Relaxed structures from a DFT study of interstitial O at the Σ11 (113)[1-10] symmetric tilt grain boundary in fluorite NiSi2

They can include metastable forms and reference structures, such as a clean host or a free molecule. Learned potentials proposed many of the starting structures, and made any amorphous part.

A periodic cell (42 Ni and 84 Si atoms), relaxed in r2SCAN with the first 21 atoms held:
126
Lattice="5.7128 -6.3158 0 5.7128 6.3158 0 0 0 23.3645" pbc="T T T"
Si 3.197 -3.366 0
Si 7.006 -3.366 0
Si 5.135 -1.866 0
Si 8.944 -1.866 0
Ni 1.745 0.496 0
Ni 5.553 0.496 0
Ni 9.362 0.496 0
Si 5.102 2.95 0
Si 7.039 4.45 0
Si 3.672 -0.09 1.33
Si 7.48 -0.09 1.33
Si 11.289 -0.09 1.33
Ni 3.865 -2.356 1.942
Ni 7.674 -2.356 1.942
Ni 5.769 3.96 1.942
Ni 3.865 -2.356 21.422
Ni 7.674 -2.356 21.422
Ni 5.769 3.96 21.422
Si 3.672 -0.09 22.034
Si 7.48 -0.09 22.034
Si 11.289 -0.09 22.034
Si 1.863 1.624 2.088
Si 5.665 1.623 2.089
Si 9.48 1.624 2.089
Si 5.742 -2.877 3.06
Si 3.837 3.435 3.054
Si 7.645 3.44 3.058
Ni 5.695 -5.23 3.35
Ni 7.591 1.085 3.35
Ni 3.781 1.088 3.359
Si 3.805 -1.182 3.857
Si 7.612 -1.185 3.859
Si 5.711 5.134 3.852
Si 1.885 0.54 4.583
Si 5.694 0.539 4.572
Si 9.507 0.531 4.559
Ni 1.908 -1.712 5.139
Ni 5.714 -1.711 5.138
Ni 9.521 -1.723 5.13
Si 5.7 -4.022 5.347
Si 7.599 2.291 5.345
Si 3.78 2.287 5.357
Si 3.809 -2.281 6.317
Si 7.617 -2.296 6.322
Si 5.717 4.05 6.297
Ni 9.513 1.718 6.521
Ni 1.872 1.722 6.565
Ni 5.693 1.73 6.555
Si 1.891 -0.538 7.122
Si 5.714 -0.533 7.103
Si 9.524 -0.539 7.094
Si 5.68 -5.123 7.839
Si 3.775 1.193 7.802
Si 7.633 1.161 7.77
Ni 3.805 -1.058 8.314
Ni 7.625 -1.118 8.317
Ni 5.71 5.236 8.335
Si 3.765 -3.402 8.589
Si 5.681 2.929 8.559
Si 7.564 -3.46 8.664
Si 5.704 -1.648 9.55
Si 9.547 -1.618 9.589
Si 1.916 -1.622 9.662
Ni 7.58 2.375 9.678
Ni 5.57 -3.949 9.771
Ni 3.794 2.343 9.784
Si 7.735 0.041 10.314
Si 5.771 -6.197 10.352
Si 3.814 0.018 10.352
Si 5.776 1.662 10.745
Ni 5.775 -0.53 11.626
Si 6.176 -2.912 11.704
Ni 9.62 -0.519 11.703
Ni 1.95 -0.272 11.66
Si 2.365 1.99 11.72
Si 4.261 -4.489 11.775
Si 4.358 3.428 11.768
Si 7.824 2.912 11.964
Ni 6.063 1.797 12.888
Si 5.803 -6.17 13.03
Si 3.893 0.121 13.027
Si 7.636 0.071 12.951
Si 1.975 -1.593 13.621
Ni 5.559 -3.926 13.672
Ni 3.735 2.374 13.663
Si 5.709 -1.607 13.787
Si 9.528 -1.567 13.824
Si 7.541 -3.4 14.744
Si 3.65 -3.433 14.757
Si 5.671 2.927 14.791
Ni 3.787 -1.081 15.02
Ni 7.62 -1.004 15.009
Ni 5.795 5.209 14.994
Si 7.562 1.331 15.309
Si 5.695 -5.138 15.562
Si 3.769 1.189 15.586
Si 1.911 -0.499 16.267
Si 5.708 -0.517 16.252
Si 9.54 -0.525 16.251
Ni 5.705 1.741 16.808
Ni 1.877 1.767 16.83
Ni 9.523 1.705 16.853
Si 3.815 -2.293 17.034
Si 7.612 -2.234 17.026
Si 5.72 4.057 17.053
Si 5.695 -4.01 18.028
Si 3.796 2.3 18.014
Si 7.609 2.283 18.015
Ni 1.911 -1.699 18.223
Ni 5.708 -1.697 18.226
Ni 9.524 -1.709 18.225
Si 9.497 0.541 18.809
Si 1.884 0.553 18.792
Si 5.705 0.553 18.785
Si 3.804 -1.177 19.504
Si 7.613 -1.177 19.503
Si 5.709 5.139 19.508
Ni 5.691 -5.226 20.024
Ni 3.786 1.092 20.009
Ni 7.588 1.09 20.034
Si 5.742 -2.87 20.299
Si 3.838 3.442 20.301
Si 7.647 3.441 20.295
Si 1.864 1.625 21.277
Si 5.665 1.625 21.278
Si 9.478 1.626 21.279

A periodic cell (42 Ni, 1 O and 84 Si atoms), relaxed in r2SCAN with the first 21 atoms held:
127
Lattice="5.7128 -6.3158 0 5.7128 6.3158 0 0 0 23.3645" pbc="T T T"
Si 3.197 -3.366 0
Si 7.006 -3.366 0
Si 5.135 -1.866 0
Si 8.944 -1.866 0
Ni 1.745 0.496 0
Ni 5.553 0.496 0
Ni 9.362 0.496 0
Si 5.102 2.95 0
Si 7.039 4.45 0
Si 3.672 -0.09 1.33
Si 7.48 -0.09 1.33
Si 11.289 -0.09 1.33
Ni 3.865 -2.356 1.942
Ni 7.674 -2.356 1.942
Ni 5.769 3.96 1.942
Ni 3.865 -2.356 21.422
Ni 7.674 -2.356 21.422
Ni 5.769 3.96 21.422
Si 3.672 -0.09 22.034
Si 7.48 -0.09 22.034
Si 11.289 -0.09 22.034
Si 1.867 1.626 2.08
Si 5.672 1.626 2.081
Si 9.485 1.627 2.08
Si 7.648 3.442 3.046
Si 5.744 -2.871 3.056
Si 3.837 3.443 3.052
Ni 5.697 -5.224 3.335
Ni 3.786 1.092 3.342
Ni 7.599 1.088 3.331
Si 5.711 5.144 3.843
Si 3.811 -1.175 3.851
Si 7.614 -1.179 3.856
Si 5.7 0.541 4.542
Si 9.51 0.541 4.542
Si 1.888 0.546 4.558
Ni 1.913 -1.703 5.123
Ni 5.717 -1.7 5.136
Ni 9.518 -1.705 5.13
Si 5.704 -4.013 5.331
Si 3.785 2.3 5.334
Si 7.613 2.3 5.317
Si 3.813 -2.275 6.312
Si 7.619 -2.282 6.333
Si 5.72 4.066 6.267
Ni 1.879 1.735 6.525
Ni 5.706 1.738 6.498
Ni 9.519 1.727 6.495
Si 1.909 -0.513 7.091
Si 5.716 -0.52 7.1
Si 9.523 -0.525 7.1
Si 3.781 1.187 7.74
Si 7.632 1.153 7.715
Si 5.7 -5.1 7.809
Ni 3.804 -1.063 8.321
Ni 7.625 -1.091 8.334
Ni 5.732 5.274 8.31
Si 5.714 2.973 8.482
Si 3.794 -3.428 8.577
Si 7.58 -3.441 8.649
Si 1.914 -1.676 9.565
Si 5.685 -1.592 9.566
Si 9.583 -1.584 9.585
Ni 7.572 2.323 9.61
Ni 3.858 2.38 9.639
Ni 5.629 -3.949 9.752
Si 0.127 0.099 10.386
Si 3.702 0.111 10.369
Si 7.707 0.078 10.35
Si 5.72 1.675 10.585
Si 4.326 -4.493 11.686
Si 6.058 -2.799 11.683
O 7.656 -2.751 11.682
Ni 1.953 -0.74 11.685
Ni 9.601 -0.462 11.681
Ni 5.708 -0.434 11.681
Si 8.056 3.208 11.683
Si 3.54 3.332 11.683
Si 5.72 1.674 12.781
Si 0.128 0.1 12.981
Si 3.7 0.114 13
Si 7.709 0.078 13.015
Ni 5.63 -3.95 13.614
Ni 3.859 2.381 13.727
Si 1.911 -1.68 13.805
Si 5.685 -1.593 13.801
Si 9.582 -1.585 13.78
Ni 7.572 2.319 13.756
Si 7.581 -3.442 14.717
Si 3.795 -3.428 14.788
Si 5.716 2.975 14.883
Ni 3.803 -1.066 15.045
Ni 7.625 -1.092 15.032
Ni 5.731 5.276 15.055
Si 5.702 -5.099 15.559
Si 3.781 1.186 15.626
Si 7.633 1.152 15.653
Si 1.908 -0.514 16.273
Si 5.717 -0.52 16.265
Si 9.523 -0.523 16.266
Ni 1.879 1.733 16.842
Ni 5.705 1.738 16.867
Ni 9.519 1.728 16.871
Si 7.619 -2.284 17.033
Si 3.813 -2.277 17.055
Si 5.72 4.067 17.098
Si 5.704 -4.012 18.034
Si 3.784 2.302 18.031
Si 7.613 2.3 18.047
Ni 1.914 -1.702 18.241
Ni 5.72 -1.7 18.228
Ni 9.519 -1.704 18.234
Si 1.888 0.546 18.809
Si 5.701 0.54 18.824
Si 9.511 0.539 18.823
Si 3.812 -1.176 19.512
Si 7.615 -1.178 19.508
Si 5.711 5.144 19.521
Ni 5.697 -5.223 20.031
Ni 3.786 1.092 20.023
Ni 7.599 1.088 20.034
Si 5.743 -2.871 20.308
Si 3.836 3.442 20.313
Si 7.649 3.442 20.318
Si 1.866 1.628 21.284
Si 5.67 1.627 21.283
Si 9.483 1.628 21.283

A periodic cell (42 Ni and 84 Si atoms), relaxed in r2SCAN with the first 21 atoms held:
126
Lattice="5.7128 -6.3158 0 5.7128 6.3158 0 0 0 23.3645" pbc="T T T"
Si 3.197 -3.366 0
Si 7.006 -3.366 0
Si 5.135 -1.866 0
Si 8.944 -1.866 0
Ni 1.745 0.496 0
Ni 5.553 0.496 0
Ni 9.362 0.496 0
Si 5.102 2.95 0
Si 7.039 4.45 0
Si 3.672 -0.09 1.33
Si 7.48 -0.09 1.33
Si 11.289 -0.09 1.33
Ni 3.865 -2.356 1.942
Ni 7.674 -2.356 1.942
Ni 5.769 3.96 1.942
Ni 3.865 -2.356 21.422
Ni 7.674 -2.356 21.422
Ni 5.769 3.96 21.422
Si 3.672 -0.09 22.034
Si 7.48 -0.09 22.034
Si 11.289 -0.09 22.034
Si 1.862 1.624 2.09
Si 5.67 1.624 2.09
Si 9.479 1.624 2.09
Si 5.742 -2.879 3.062
Si 3.837 3.437 3.062
Si 7.646 3.437 3.061
Ni 5.689 -5.232 3.349
Ni 3.785 1.084 3.349
Ni 7.593 1.084 3.349
Si 3.81 -1.185 3.864
Si 7.618 -1.185 3.864
Si 5.714 5.13 3.864
Si 1.887 0.536 4.57
Si 5.696 0.536 4.569
Si 9.504 0.536 4.569
Ni 1.911 -1.717 5.143
Ni 5.72 -1.716 5.144
Ni 9.528 -1.717 5.143
Si 5.696 -4.026 5.351
Si 3.792 2.289 5.351
Si 7.6 2.289 5.351
Si 3.815 -2.285 6.331
Si 7.624 -2.286 6.331
Si 5.72 4.03 6.331
Ni 1.887 1.72 6.538
Ni 5.696 1.72 6.538
Ni 9.505 1.721 6.538
Si 1.911 -0.532 7.112
Si 5.719 -0.532 7.112
Si 9.528 -0.532 7.112
Si 5.702 -5.127 7.818
Si 3.798 1.189 7.818
Si 7.606 1.189 7.818
Ni 3.821 -1.079 8.333
Ni 7.63 -1.08 8.333
Ni 5.726 5.235 8.333
Si 3.771 -3.433 8.62
Si 7.579 -3.434 8.62
Si 5.676 2.882 8.62
Si 1.936 -1.62 9.594
Si 5.745 -1.62 9.593
Si 9.552 -1.62 9.593
Ni 5.648 -3.956 9.738
Ni 3.744 2.36 9.739
Ni 7.553 2.359 9.738
Si 0.124 0.092 10.353
Si 3.933 0.092 10.354
Si 7.74 0.093 10.353
Si 4.383 -4.446 11.684
Si 6.32 -2.947 11.682
Ni 2.049 -0.492 11.683
Ni 5.859 -0.493 11.683
Ni 9.667 -0.492 11.683
Si 2.478 1.87 11.684
Si 6.284 1.869 11.684
Si 4.416 3.371 11.682
Si 8.223 3.368 11.682
Si 0.123 0.092 13.013
Si 3.932 0.092 13.014
Si 7.74 0.091 13.013
Ni 5.649 -3.958 13.628
Ni 3.745 2.359 13.627
Ni 7.553 2.356 13.626
Si 1.935 -1.623 13.772
Si 5.744 -1.623 13.772
Si 9.552 -1.622 13.773
Si 3.771 -3.434 14.745
Si 7.581 -3.434 14.746
Si 5.676 2.883 14.747
Ni 3.82 -1.083 15.031
Ni 7.629 -1.083 15.031
Ni 5.724 5.234 15.031
Si 5.702 -5.129 15.548
Si 3.797 1.186 15.547
Si 7.606 1.186 15.547
Si 1.91 -0.532 16.253
Si 5.718 -0.533 16.252
Si 9.526 -0.531 16.253
Ni 1.886 1.719 16.827
Ni 5.695 1.719 16.826
Ni 9.503 1.719 16.827
Si 3.815 -2.287 17.034
Si 7.624 -2.288 17.035
Si 5.72 4.029 17.035
Si 5.695 -4.026 18.013
Si 3.791 2.29 18.014
Si 7.599 2.29 18.013
Ni 1.911 -1.716 18.221
Ni 5.72 -1.716 18.221
Ni 9.529 -1.716 18.221
Si 1.888 0.535 18.796
Si 5.696 0.535 18.795
Si 9.505 0.535 18.795
Si 3.809 -1.184 19.501
Si 7.618 -1.184 19.501
Si 5.713 5.132 19.501
Ni 5.689 -5.23 20.016
Ni 3.785 1.085 20.016
Ni 7.594 1.085 20.016
Si 5.741 -2.879 20.302
Si 3.837 3.437 20.302
Si 7.645 3.437 20.302
Si 1.862 1.625 21.274
Si 5.67 1.625 21.274
Si 9.479 1.625 21.275

A periodic cell (42 Ni and 84 Si atoms), relaxed in r2SCAN with the first 21 atoms held:
126
Lattice="5.7128 -6.3158 0 5.7128 6.3158 0 0 0 23.3645" pbc="T T T"
Si 3.197 -3.366 0
Si 7.006 -3.366 0
Si 5.135 -1.866 0
Si 8.944 -1.866 0
Ni 1.745 0.496 0
Ni 5.553 0.496 0
Ni 9.362 0.496 0
Si 5.102 2.95 0
Si 7.039 4.45 0
Si 3.672 -0.09 1.33
Si 7.48 -0.09 1.33
Si 11.289 -0.09 1.33
Ni 3.865 -2.356 1.942
Ni 7.674 -2.356 1.942
Ni 5.769 3.96 1.942
Ni 3.865 -2.356 21.422
Ni 7.674 -2.356 21.422
Ni 5.769 3.96 21.422
Si 3.672 -0.09 22.034
Si 7.48 -0.09 22.034
Si 11.289 -0.09 22.034
Si 1.866 1.625 2.084
Si 5.673 1.624 2.087
Si 9.483 1.625 2.085
Si 5.742 -2.874 3.06
Si 3.836 3.439 3.054
Si 7.647 3.441 3.057
Ni 5.696 -5.229 3.339
Ni 3.786 1.086 3.345
Ni 7.598 1.087 3.346
Si 3.809 -1.183 3.86
Si 7.612 -1.181 3.858
Si 5.712 5.138 3.85
Si 1.888 0.535 4.562
Si 5.697 0.539 4.558
Si 9.512 0.54 4.558
Ni 1.913 -1.714 5.142
Ni 5.715 -1.705 5.141
Ni 9.518 -1.711 5.131
Si 5.704 -4.019 5.338
Si 3.782 2.292 5.341
Si 7.612 2.292 5.34
Si 3.818 -2.281 6.335
Si 7.618 -2.291 6.326
Si 5.711 4.062 6.285
Ni 1.879 1.716 6.525
Ni 5.691 1.735 6.523
Ni 9.528 1.727 6.52
Si 1.907 -0.53 7.114
Si 5.714 -0.53 7.114
Si 9.517 -0.528 7.105
Si 7.629 1.149 7.723
Si 5.706 -5.105 7.838
Si 3.772 1.18 7.778
Ni 3.816 -1.079 8.341
Ni 7.624 -1.101 8.329
Ni 5.708 5.269 8.324
Si 5.67 2.973 8.512
Si 3.818 -3.442 8.625
Si 7.584 -3.446 8.624
Si 1.904 -1.675 9.568
Si 5.712 -1.62 9.614
Si 9.55 -1.601 9.627
Ni 7.554 2.339 9.602
Ni 3.803 2.374 9.693
Ni 5.694 -3.952 9.794
Si 7.702 0.111 10.329
Si 0.098 0.069 10.403
Si 3.732 0.066 10.391
Si 5.703 1.674 10.591
Si 4.404 -4.43 11.685
Si 6.467 -2.862 11.683
Ni 1.946 -0.755 11.684
Ni 5.791 -0.471 11.683
Ni 9.527 -0.445 11.681
Si 8.073 3.179 11.683
Si 3.157 3.372 11.683
Si 5.704 1.674 12.776
Si 0.099 0.07 12.964
Si 3.73 0.067 12.975
Si 7.703 0.11 13.035
Ni 5.696 -3.954 13.572
Si 9.549 -1.602 13.737
Ni 3.802 2.373 13.673
Si 1.903 -1.678 13.8
Si 5.713 -1.622 13.752
Ni 7.555 2.336 13.766
Si 3.818 -3.442 14.74
Si 7.584 -3.448 14.743
Si 5.671 2.974 14.853
Ni 3.816 -1.082 15.024
Ni 7.624 -1.103 15.036
Ni 5.706 5.269 15.039
Si 5.707 -5.106 15.529
Si 7.63 1.146 15.645
Si 3.772 1.178 15.588
Si 1.907 -0.531 16.25
Si 5.715 -0.53 16.25
Si 9.518 -0.527 16.262
Ni 1.879 1.714 16.841
Ni 5.689 1.733 16.843
Ni 9.528 1.726 16.846
Si 3.818 -2.283 17.031
Si 7.618 -2.294 17.039
Si 5.71 4.061 17.08
Si 5.705 -4.02 18.026
Si 3.781 2.293 18.024
Si 7.61 2.292 18.024
Ni 1.912 -1.714 18.222
Ni 5.717 -1.707 18.222
Ni 9.518 -1.711 18.233
Si 1.888 0.534 18.805
Si 5.697 0.537 18.808
Si 9.513 0.538 18.808
Si 3.809 -1.183 19.503
Si 7.612 -1.181 19.505
Si 5.712 5.138 19.514
Ni 5.695 -5.228 20.026
Ni 3.786 1.086 20.02
Ni 7.598 1.087 20.019
Si 5.741 -2.875 20.304
Si 3.835 3.438 20.31
Si 7.647 3.44 20.307
Si 1.865 1.627 21.279
Si 5.671 1.625 21.277
Si 9.48 1.626 21.277

A slab (42 Ni, 1 O and 84 Si atoms), relaxed in r2SCAN with the first 21 atoms held:
127
Lattice="5.7128 -6.3158 0 5.7128 6.3158 0 0 0 35.05" pbc="T T F"
Ni 3.911 -2.376 16.39
Ni 7.72 -2.376 16.39
Ni 5.816 3.94 16.39
Si 3.719 -0.104 16.989
Si 7.528 -0.104 16.989
Si 5.624 6.212 16.989
Si 3.239 -3.394 18.323
Si 7.047 -3.394 18.323
Si 5.179 -1.893 18.329
Si 8.988 -1.893 18.329
Ni 1.791 0.472 18.328
Ni 5.599 0.472 18.328
Ni 9.408 0.472 18.328
Si 5.143 2.922 18.323
Si 7.084 4.423 18.329
Si 3.718 -0.099 19.673
Si 7.527 -0.099 19.673
Si 5.623 6.217 19.673
Ni 3.9 -2.373 20.252
Ni 7.709 -2.373 20.252
Ni 5.804 3.943 20.252
Si 5.751 -2.814 6.496
Si 3.847 3.502 6.496
Si 7.655 3.502 6.496
Ni 1.943 -0.481 6.909
Ni 5.751 -0.481 6.909
Ni 9.56 -0.482 6.909
Si 1.938 1.876 7.084
Si 5.746 1.876 7.084
Si 9.554 1.876 7.084
Si 5.752 -6.229 7.939
Si 3.848 0.087 7.939
Si 7.656 0.087 7.939
Ni 5.747 -3.957 8.576
Ni 3.843 2.359 8.576
Ni 7.651 2.359 8.575
Si 1.941 -1.659 8.811
Si 5.749 -1.659 8.811
Si 9.558 -1.659 8.811
Si 3.843 -3.405 9.695
Si 7.651 -3.405 9.695
Si 5.747 2.911 9.695
Ni 3.846 -1.089 10.038
Ni 7.654 -1.089 10.038
Ni 5.75 5.227 10.037
Si 5.743 -5.142 10.489
Si 3.839 1.174 10.489
Si 7.647 1.174 10.489
Si 1.941 -0.551 11.232
Si 5.75 -0.551 11.232
Si 9.559 -0.551 11.232
Ni 1.932 1.724 11.746
Ni 5.741 1.725 11.746
Ni 9.549 1.725 11.746
Si 3.85 -2.285 12.031
Si 7.659 -2.285 12.031
Si 5.755 4.031 12.031
Si 5.741 -4.031 12.957
Si 3.836 2.284 12.957
Si 7.645 2.284 12.958
Ni 1.946 -1.725 13.214
Ni 5.754 -1.725 13.213
Ni 9.563 -1.724 13.213
Si 1.933 0.533 13.733
Si 5.741 0.533 13.732
Si 9.55 0.534 13.733
Si 3.847 -1.197 14.479
Si 7.656 -1.197 14.479
Si 5.751 5.119 14.479
Ni 5.735 -5.24 14.96
Ni 3.83 1.076 14.959
Ni 7.639 1.076 14.96
Si 5.787 -2.893 15.27
Si 3.883 3.423 15.27
Si 7.692 3.423 15.271
Si 1.906 1.607 16.233
Si 5.713 1.607 16.232
Si 9.523 1.608 16.232
Si 1.895 1.612 20.424
Si 5.702 1.613 20.425
Si 9.511 1.613 20.425
Si 5.778 -2.884 21.392
Si 3.868 3.428 21.39
Si 7.68 3.421 21.363
Ni 5.723 -5.228 21.695
Ni 3.819 1.089 21.703
Ni 7.623 1.085 21.692
Si 3.85 -1.191 22.166
Si 7.642 -1.194 22.172
Si 5.727 5.127 22.166
Si 5.731 0.531 22.928
Si 9.535 0.538 22.92
Si 1.92 0.552 22.939
Ni 1.939 -1.717 23.383
Ni 5.759 -1.726 23.445
Ni 9.535 -1.716 23.444
Si 5.723 -4.029 23.71
Si 3.82 2.297 23.717
Si 7.624 2.3 23.693
Si 3.826 -2.292 24.594
Si 5.758 4.027 24.575
Si 7.651 -2.254 24.693
Ni 5.732 1.735 24.906
Ni 9.516 1.737 24.89
Ni 1.911 1.767 24.929
Si 5.759 -0.554 25.43
Si 1.941 -0.53 25.371
Si 9.528 -0.523 25.431
Si 3.827 1.155 26.147
Si 5.699 -5.117 26.158
Si 7.638 1.202 26.183
Ni 3.817 -1.109 26.506
Ni 5.759 5.247 26.469
Ni 7.663 -1.064 26.688
Si 3.817 -3.395 27.019
Si 5.721 2.975 26.995
Si 7.637 -3.401 27.096
Si 9.616 -1.71 27.832
Si 5.664 -1.63 27.946
Si 1.92 -1.537 27.982
Ni 3.862 2.303 28.039
Ni 5.712 -3.957 28.077
Ni 7.592 2.453 28.05
Si 0.103 0.11 28.584
Si 3.868 0.05 28.564
Si 7.295 0.274 28.569
O 10.169 -0.765 29.105

A slab (42 Ni, 1 O and 84 Si atoms), relaxed in r2SCAN with the first 21 atoms held:
127
Lattice="5.7128 -6.3158 0 5.7128 6.3158 0 0 0 35.05" pbc="T T F"
Ni 3.911 -2.376 16.39
Ni 7.72 -2.376 16.39
Ni 5.816 3.94 16.39
Si 3.719 -0.104 16.989
Si 7.528 -0.104 16.989
Si 5.624 6.212 16.989
Si 3.239 -3.394 18.323
Si 7.047 -3.394 18.323
Si 5.179 -1.893 18.329
Si 8.988 -1.893 18.329
Ni 1.791 0.472 18.328
Ni 5.599 0.472 18.328
Ni 9.408 0.472 18.328
Si 5.143 2.922 18.323
Si 7.084 4.423 18.329
Si 3.718 -0.099 19.673
Si 7.527 -0.099 19.673
Si 5.623 6.217 19.673
Ni 3.9 -2.373 20.252
Ni 7.709 -2.373 20.252
Ni 5.804 3.943 20.252
Si 5.763 2.731 5.212
O 8.032 -3.066 6.064
Si 7.734 3.408 6.511
Si 6.493 -2.682 6.566
Si 3.885 3.576 6.567
Ni 2.033 -0.7 6.937
Ni 5.847 -0.525 6.92
Ni 9.666 -0.444 6.973
Si 9.484 1.853 7.179
Si 5.763 1.726 7.343
Si 0.201 0.141 7.95
Si 3.861 0.074 7.964
Si 7.727 0.075 7.968
Ni 5.73 -3.885 8.405
Ni 7.632 2.326 8.644
Ni 3.94 2.354 8.6
Si 9.569 -1.673 8.832
Si 1.931 -1.702 8.868
Si 5.731 -1.62 8.852
Si 7.66 -3.421 9.586
Si 3.878 -3.413 9.654
Si 5.767 2.923 9.748
Ni 5.742 5.238 10.048
Ni 3.833 -1.111 10.075
Ni 7.664 -1.09 10.05
Si 5.748 -5.107 10.384
Si 3.828 1.158 10.492
Si 7.649 1.155 10.545
Si 5.752 -0.55 11.246
Si 1.933 -0.546 11.252
Si 9.564 -0.542 11.253
Ni 1.907 1.725 11.707
Ni 9.574 1.73 11.728
Ni 5.733 1.723 11.772
Si 3.855 -2.294 12.045
Si 7.661 -2.3 12.011
Si 5.754 4.04 12.047
Si 3.814 2.28 12.946
Si 5.746 -4.03 12.95
Si 7.657 2.283 12.954
Ni 1.948 -1.73 13.223
Ni 5.765 -1.727 13.212
Ni 9.558 -1.733 13.216
Si 1.926 0.536 13.715
Si 5.741 0.528 13.748
Si 9.559 0.531 13.721
Si 3.85 -1.198 14.48
Si 7.656 -1.198 14.478
Si 5.748 5.117 14.483
Ni 5.737 -5.241 14.956
Ni 3.819 1.076 14.954
Ni 7.65 1.078 14.955
Si 5.789 -2.894 15.269
Si 3.88 3.421 15.271
Si 7.693 3.423 15.277
Si 1.903 1.607 16.235
Si 5.714 1.608 16.226
Si 9.526 1.608 16.234
Si 1.895 1.614 20.426
Si 5.703 1.614 20.427
Si 9.513 1.613 20.427
Si 5.775 -2.889 21.382
Si 3.87 3.427 21.382
Si 7.679 3.427 21.381
Ni 5.723 -5.227 21.7
Ni 3.819 1.088 21.699
Ni 7.627 1.088 21.699
Si 3.832 -1.189 22.165
Si 7.641 -1.189 22.165
Si 5.736 5.128 22.165
Si 1.921 0.548 22.94
Si 5.729 0.548 22.94
Si 9.538 0.548 22.939
Ni 1.93 -1.717 23.413
Ni 5.739 -1.717 23.413
Ni 9.547 -1.717 23.413
Si 5.727 -4.016 23.712
Si 3.822 2.299 23.711
Si 7.631 2.299 23.712
Si 3.834 -2.266 24.616
Si 7.643 -2.266 24.616
Si 5.738 4.05 24.616
Ni 1.918 1.759 24.918
Ni 5.726 1.759 24.918
Ni 9.535 1.758 24.917
Si 1.93 -0.53 25.398
Si 5.738 -0.53 25.398
Si 9.547 -0.53 25.399
Si 5.728 -5.105 26.185
Si 3.824 1.211 26.185
Si 7.632 1.211 26.185
Ni 3.834 -1.064 26.527
Ni 7.642 -1.063 26.528
Ni 5.738 5.252 26.528
Si 3.832 -3.354 27.044
Si 7.64 -3.354 27.045
Si 5.736 2.962 27.045
Si 1.925 -1.546 27.979
Si 5.733 -1.546 27.979
Si 9.542 -1.546 27.979
Ni 5.735 -3.908 28.075
Ni 3.831 2.407 28.075
Ni 7.64 2.407 28.075
Si 5.739 -6.204 28.562
Si 3.835 0.112 28.562
Si 7.643 0.112 28.563

A slab (42 Ni and 84 Si atoms), relaxed in r2SCAN with the first 21 atoms held:
126
Lattice="5.7128 -6.3158 0 5.7128 6.3158 0 0 0 35.05" pbc="T T F"
Ni 3.911 -2.376 16.39
Ni 7.72 -2.376 16.39
Ni 5.816 3.94 16.39
Si 3.719 -0.104 16.989
Si 7.528 -0.104 16.989
Si 5.624 6.212 16.989
Si 3.239 -3.394 18.323
Si 7.047 -3.394 18.323
Si 5.179 -1.893 18.329
Si 8.988 -1.893 18.329
Ni 1.791 0.472 18.328
Ni 5.599 0.472 18.328
Ni 9.408 0.472 18.328
Si 5.143 2.922 18.323
Si 7.084 4.423 18.329
Si 3.718 -0.099 19.673
Si 7.527 -0.099 19.673
Si 5.623 6.217 19.673
Ni 3.9 -2.373 20.252
Ni 7.709 -2.373 20.252
Ni 5.804 3.943 20.252
Si 5.677 2.931 5.226
Si 7.71 3.448 6.533
Si 6.699 -2.633 6.564
Si 3.667 3.565 6.592
Ni 5.895 -0.492 6.913
Ni 1.999 -0.661 6.96
Ni 9.582 -0.455 6.969
Si 9.47 1.858 7.165
Si 5.732 1.778 7.293
Si 3.884 0.061 7.936
Si 0.127 0.097 7.973
Si 7.713 0.119 8.027
Ni 5.754 -3.897 8.379
Ni 3.887 2.338 8.577
Ni 7.611 2.355 8.643
Si 9.571 -1.672 8.843
Si 5.758 -1.64 8.8
Si 1.928 -1.681 8.882
Si 3.883 -3.418 9.629
Si 7.642 -3.413 9.613
Si 5.731 2.924 9.734
Ni 3.863 -1.121 10.051
Ni 7.66 -1.084 10.066
Ni 5.739 5.235 10.073
Si 5.754 -5.103 10.376
Si 3.821 1.151 10.475
Si 7.638 1.169 10.545
Si 1.947 -0.554 11.246
Si 5.751 -0.547 11.249
Si 9.561 -0.542 11.263
Ni 1.911 1.718 11.718
Ni 9.575 1.736 11.712
Ni 5.72 1.729 11.765
Si 3.859 -2.29 12.034
Si 7.659 -2.301 12.024
Si 5.749 4.038 12.058
Si 3.812 2.284 12.949
Si 7.654 2.285 12.942
Si 5.743 -4.033 12.952
Ni 1.952 -1.731 13.22
Ni 5.761 -1.729 13.219
Ni 9.555 -1.731 13.228
Si 1.923 0.534 13.719
Si 5.735 0.528 13.741
Si 9.558 0.536 13.714
Si 3.849 -1.198 14.479
Si 7.653 -1.196 14.481
Si 5.751 5.116 14.482
Ni 7.647 1.08 14.945
Ni 5.732 -5.243 14.96
Ni 3.818 1.076 14.956
Si 5.788 -2.897 15.271
Si 3.88 3.42 15.275
Si 7.694 3.423 15.274
Si 1.902 1.608 16.233
Si 5.713 1.608 16.225
Si 9.521 1.608 16.233
Si 1.895 1.614 20.427
Si 5.703 1.614 20.426
Si 9.511 1.613 20.427
Si 5.775 -2.889 21.382
Si 3.87 3.427 21.382
Si 7.679 3.427 21.382
Ni 5.723 -5.227 21.699
Ni 3.819 1.089 21.699
Ni 7.627 1.088 21.7
Si 3.831 -1.188 22.165
Si 7.64 -1.189 22.165
Si 5.736 5.127 22.165
Si 1.921 0.547 22.939
Si 5.729 0.547 22.94
Si 9.538 0.547 22.939
Ni 1.929 -1.717 23.414
Ni 5.738 -1.717 23.414
Ni 9.547 -1.717 23.414
Si 5.726 -4.017 23.712
Si 3.822 2.299 23.712
Si 7.63 2.299 23.712
Si 3.834 -2.267 24.616
Si 7.642 -2.266 24.616
Si 5.738 4.049 24.616
Ni 1.918 1.758 24.918
Ni 5.726 1.758 24.918
Ni 9.534 1.758 24.917
Si 1.929 -0.531 25.399
Si 5.738 -0.531 25.399
Si 9.546 -0.531 25.399
Si 5.728 -5.105 26.185
Si 3.823 1.211 26.185
Si 7.632 1.21 26.185
Ni 3.833 -1.064 26.527
Ni 7.642 -1.064 26.528
Ni 5.738 5.252 26.528
Si 3.831 -3.354 27.045
Si 7.64 -3.355 27.044
Si 5.735 2.961 27.045
Si 1.925 -1.546 27.979
Si 5.733 -1.546 27.98
Si 9.541 -1.547 27.979
Ni 5.735 -3.909 28.075
Ni 3.83 2.407 28.076
Ni 7.639 2.407 28.075
Si 5.738 -6.204 28.562
Si 3.834 0.111 28.562
Si 7.642 0.111 28.562
